Compound & Space group & System & Theory & Remark & E$_{form}$ [eV/atom] \\
\hline
orthorhombic CrFeCoRu & #25 & 2:2 superlattice & DFT-r2SCAN & doubtful & 0.12 \\
tetragonal Os$_4$Al & #87 & - & optB86b-vdW & doubtful: it includes the strain energy of another functional's geometry & 0.07 \\
tetragonal Hf$_4$WRu & #123 & - & DFT-r2SCAN & - & -0.17 \\
orthorhombic TaSnS$_3$Se & #26 & - & DFT-HSE06 & doubtful: it includes the strain energy of another functional's geometry & -0.52 \\